At the hybrid DFT (HSE06) level, intermetallic CaCuAuSn2 in P2/c, No. 13 (remark: doubtful: it includes the strain energy of another functional's geometry) shows a formation enthalpy of -0.4 eV per atom.
At the rVV10 level, C2Cl4N3P in Cmcm, No. 63 (-1% strain applied along the [001] axis) shows a calculated E_gap of 3.5 eV.